DFT results

non-crystalline Ge23Se42Te35 / r²SCAN+rVV10 (remark: a learned potential made the glass; its conductivities tend to be high) / glass-limit thermal conductivity at 300 K from Cahill's formula 0.25 W/m-K / high-temperature limit of the Cahill-Pohl minimum thermal conductivity 0.25 W/m-K / longitudinal wave velocity 2.21 km/s / transverse sound velocity 1.21 km/s
amorphous B70H30 at 2.133 g/cm³ / r²SCAN+rVV10 (remark: a learned potential made the glass; the glass is under strong stress; the alloy has partly unmixed) / glass-limit thermal conductivity at 300 K from Cahill's formula 2.0 W/m-K / high-temperature limit of the Cahill-Pohl minimum thermal conductivity 4.3 W/m-K / longitudinal wave velocity 12.0 km/s / transverse sound velocity 6.97 km/s
amorphous Ge50Si8Se42 / r²SCAN+rVV10 (remark: a learned potential made the glass; its conductivities tend to be high) / glass-limit thermal conductivity at 300 K from Cahill's formula 0.42 W/m-K / high-temperature limit of the Cahill-Pohl minimum thermal conductivity 0.44 W/m-K / longitudinal wave velocity 3.22 km/s / transverse sound velocity 1.81 km/s
non-crystalline 75SiO2-25CaO (mol%) / r²SCAN+rVV10 (remark: a learned potential made the glass) / glass-limit thermal conductivity at 300 K from Cahill's formula 1.0 W/m-K / high-temperature limit of the Cahill-Pohl minimum thermal conductivity 1.2 W/m-K / longitudinal wave velocity 5.81 km/s / transverse sound velocity 3.34 km/s
non-crystalline Al0.59Hf0.26Si0.15O0.999N0.47 / r²SCAN+rVV10 (remark: a learned potential made the glass) / glass-limit thermal conductivity at 300 K from Cahill's formula 1.2 W/m-K / high-temperature limit of the Cahill-Pohl minimum thermal conductivity 1.5 W/m-K / longitudinal wave velocity 6.38 km/s / transverse sound velocity 3.50 km/s
non-crystalline 58TiO2-13.6Ta2O5-28.4TeO2 (mol%) / r²SCAN+rVV10 (remark: a learned potential made the glass) / glass-limit thermal conductivity at 300 K from Cahill's formula 0.90 W/m-K / high-temperature limit of the Cahill-Pohl minimum thermal conductivity 1.0 W/m-K / longitudinal wave velocity 4.69 km/s / transverse sound velocity 2.59 km/s
non-crystalline Si0.66Al0.34O0.483N0.898 / r²SCAN+rVV10 (remark: a learned potential made the glass) / glass-limit thermal conductivity at 300 K from Cahill's formula 1.5 W/m-K / high-temperature limit of the Cahill-Pohl minimum thermal conductivity 2.2 W/m-K / longitudinal wave velocity 9.04 km/s / transverse sound velocity 5.18 km/s
non-crystalline 66.7SiO2-21.3Y2O3-12Al2O3 (mol%) / r²SCAN+rVV10 (remark: a learned potential made the glass) / glass-limit thermal conductivity at 300 K from Cahill's formula 1.1 W/m-K / high-temperature limit of the Cahill-Pohl minimum thermal conductivity 1.2 W/m-K / longitudinal wave velocity 5.89 km/s / transverse sound velocity 3.28 km/s
non-crystalline 39Ta2O5-41.2TiO2-8.1Nb2O5-11.8SiO2 (mol%) / r²SCAN+rVV10 (remark: a learned potential made the glass) / glass-limit thermal conductivity at 300 K from Cahill's formula 0.85 W/m-K / high-temperature limit of the Cahill-Pohl minimum thermal conductivity 0.93 W/m-K / longitudinal wave velocity 4.45 km/s / transverse sound velocity 2.46 km/s
non-crystalline Hf0.67Y0.33O1.289N0.364 / r²SCAN+rVV10 (remark: a learned potential made the glass) / glass-limit thermal conductivity at 300 K from Cahill's formula 0.88 W/m-K / high-temperature limit of the Cahill-Pohl minimum thermal conductivity 0.97 W/m-K / longitudinal wave velocity 4.84 km/s / transverse sound velocity 2.50 km/s
non-crystalline 43.6SnO2-21.2In2O3-20.6ZrO2-14.5ZnO (mol%) / r²SCAN+rVV10 (remark: a learned potential made the glass) / glass-limit thermal conductivity at 300 K from Cahill's formula 0.94 W/m-K / high-temperature limit of the Cahill-Pohl minimum thermal conductivity 1.1 W/m-K / longitudinal wave velocity 5.14 km/s / transverse sound velocity 2.60 km/s
non-crystalline Al0.55Si0.45O1.574N0.1 / r²SCAN+rVV10 (remark: a learned potential made the glass) / glass-limit thermal conductivity at 300 K from Cahill's formula 1.2 W/m-K / high-temperature limit of the Cahill-Pohl minimum thermal conductivity 1.5 W/m-K / longitudinal wave velocity 6.94 km/s / transverse sound velocity 3.89 km/s
amorphous Si50La31Zr19 oxynitride with 39% N / r²SCAN+rVV10 (remark: a learned potential made the glass) / glass-limit thermal conductivity at 300 K from Cahill's formula 0.96 W/m-K / high-temperature limit of the Cahill-Pohl minimum thermal conductivity 1.1 W/m-K / longitudinal wave velocity 5.45 km/s / transverse sound velocity 2.90 km/s
non-crystalline Al0.58Si0.42O1.286N0.282 / r²SCAN+rVV10 (remark: a learned potential made the glass) / glass-limit thermal conductivity at 300 K from Cahill's formula 1.3 W/m-K / high-temperature limit of the Cahill-Pohl minimum thermal conductivity 1.7 W/m-K / longitudinal wave velocity 7.57 km/s / transverse sound velocity 4.29 km/s
non-crystalline 81In2O3-19Ga2O3 (mol%) / r²SCAN+rVV10 (remark: a learned potential made the glass) / glass-limit thermal conductivity at 300 K from Cahill's formula 0.90 W/m-K / high-temperature limit of the Cahill-Pohl minimum thermal conductivity 1.0 W/m-K / longitudinal wave velocity 4.95 km/s / transverse sound velocity 2.47 km/s
non-crystalline 62.4TiO2-17.6Ga2O3-20SiO2 (mol%) / r²SCAN+rVV10 (remark: a learned potential made the glass) / glass-limit thermal conductivity at 300 K from Cahill's formula 1.1 W/m-K / high-temperature limit of the Cahill-Pohl minimum thermal conductivity 1.3 W/m-K / longitudinal wave velocity 5.93 km/s / transverse sound velocity 3.14 km/s
non-crystalline Hf0.34Al0.31Si0.29La0.06O1.483N0.222 / r²SCAN+rVV10 (remark: a learned potential made the glass) / glass-limit thermal conductivity at 300 K from Cahill's formula 1.0 W/m-K / high-temperature limit of the Cahill-Pohl minimum thermal conductivity 1.2 W/m-K / longitudinal wave velocity 5.55 km/s / transverse sound velocity 3.04 km/s
non-crystalline Sb35Se38Te27 / r²SCAN+rVV10 (remark: a learned potential made the glass; its conductivities tend to be high) / glass-limit thermal conductivity at 300 K from Cahill's formula 0.25 W/m-K / high-temperature limit of the Cahill-Pohl minimum thermal conductivity 0.25 W/m-K / longitudinal wave velocity 2.22 km/s / transverse sound velocity 1.17 km/s
non-crystalline Si45N39C16 (density 2.666 g/cm³) / r²SCAN+rVV10 (remark: a learned potential made the glass) / glass-limit thermal conductivity at 300 K from Cahill's formula 1.5 W/m-K / high-temperature limit of the Cahill-Pohl minimum thermal conductivity 2.2 W/m-K / longitudinal wave velocity 9.66 km/s / transverse sound velocity 5.96 km/s
non-crystalline 57ZnO-22SiO2-21SnO2 (mol%) / r²SCAN+rVV10 (remark: a learned potential made the glass) / glass-limit thermal conductivity at 300 K from Cahill's formula 0.98 W/m-K / high-temperature limit of the Cahill-Pohl minimum thermal conductivity 1.1 W/m-K / longitudinal wave velocity 5.31 km/s / transverse sound velocity 2.67 km/s
non-crystalline 69.4HfO2-15.6La2O3-15SiO2 (mol%) / r²SCAN+rVV10 (remark: a learned potential made the glass) / glass-limit thermal conductivity at 300 K from Cahill's formula 0.82 W/m-K / high-temperature limit of the Cahill-Pohl minimum thermal conductivity 0.89 W/m-K / longitudinal wave velocity 4.52 km/s / transverse sound velocity 2.34 km/s
amorphous Ge21Sn12Se67 / r²SCAN+rVV10 (remark: a learned potential made the glass; its conductivities tend to be high) / glass-limit thermal conductivity at 300 K from Cahill's formula 0.26 W/m-K / high-temperature limit of the Cahill-Pohl minimum thermal conductivity 0.27 W/m-K / longitudinal wave velocity 2.26 km/s / transverse sound velocity 1.23 km/s
amorphous Si20Te50S30 / r²SCAN+rVV10 (remark: a learned potential made the glass; its conductivities tend to be high) / glass-limit thermal conductivity at 300 K from Cahill's formula 0.25 W/m-K / high-temperature limit of the Cahill-Pohl minimum thermal conductivity 0.26 W/m-K / longitudinal wave velocity 2.26 km/s / transverse sound velocity 1.24 km/s
non-crystalline Ge6Te59Se35 / r²SCAN+rVV10 (remark: a learned potential made the glass; its conductivities tend to be high) / glass-limit thermal conductivity at 300 K from Cahill's formula 0.23 W/m-K / high-temperature limit of the Cahill-Pohl minimum thermal conductivity 0.23 W/m-K / longitudinal wave velocity 2.11 km/s / transverse sound velocity 1.11 km/s
non-crystalline 66.7SiO2-26.7La2O3-6.7B2O3 (mol%) / r²SCAN+rVV10 (remark: a learned potential made the glass) / glass-limit thermal conductivity at 300 K from Cahill's formula 0.87 W/m-K / high-temperature limit of the Cahill-Pohl minimum thermal conductivity 0.95 W/m-K / longitudinal wave velocity 4.79 km/s / transverse sound velocity 2.55 km/s
non-crystalline Hf0.56Al0.35Si0.09O1.111N0.476 / r²SCAN+rVV10 (remark: a learned potential made the glass) / glass-limit thermal conductivity at 300 K from Cahill's formula 1.1 W/m-K / high-temperature limit of the Cahill-Pohl minimum thermal conductivity 1.2 W/m-K / longitudinal wave velocity 5.52 km/s / transverse sound velocity 2.92 km/s
non-crystalline Sb49Te32S19 / r²SCAN+rVV10 (remark: a learned potential made the glass; its conductivities tend to be high) / glass-limit thermal conductivity at 300 K from Cahill's formula 0.27 W/m-K / high-temperature limit of the Cahill-Pohl minimum thermal conductivity 0.27 W/m-K / longitudinal wave velocity 2.37 km/s / transverse sound velocity 1.27 km/s
amorphous Sn80In14Si6 oxide / r²SCAN+rVV10 (remark: a learned potential made the glass) / glass-limit thermal conductivity at 300 K from Cahill's formula 0.93 W/m-K / high-temperature limit of the Cahill-Pohl minimum thermal conductivity 1.0 W/m-K / longitudinal wave velocity 5.08 km/s / transverse sound velocity 2.60 km/s
non-crystalline Si0.75Al0.25O0.805N0.714 / r²SCAN+rVV10 (remark: a learned potential made the glass) / glass-limit thermal conductivity at 300 K from Cahill's formula 1.4 W/m-K / high-temperature limit of the Cahill-Pohl minimum thermal conductivity 2.0 W/m-K / longitudinal wave velocity 8.57 km/s / transverse sound velocity 4.87 km/s
non-crystalline 86.4SiO2-13.6Al2O3 (mol%) / r²SCAN+rVV10 (remark: a learned potential made the glass; the cells have voids) / glass-limit thermal conductivity at 300 K from Cahill's formula 1.0 W/m-K / high-temperature limit of the Cahill-Pohl minimum thermal conductivity 1.2 W/m-K / longitudinal wave velocity 5.96 km/s / transverse sound velocity 3.51 km/s
non-crystalline 77.9TiO2-16.3Ta2O5-5.8PbO (mol%) / r²SCAN+rVV10 (remark: a learned potential made the glass) / glass-limit thermal conductivity at 300 K from Cahill's formula 0.96 W/m-K / high-temperature limit of the Cahill-Pohl minimum thermal conductivity 1.1 W/m-K / longitudinal wave velocity 4.92 km/s / transverse sound velocity 2.66 km/s
amorphous Hf53Lu47 oxide / r²SCAN+rVV10 (remark: a learned potential made the glass) / glass-limit thermal conductivity at 300 K from Cahill's formula 0.84 W/m-K / high-temperature limit of the Cahill-Pohl minimum thermal conductivity 0.92 W/m-K / longitudinal wave velocity 4.48 km/s / transverse sound velocity 2.36 km/s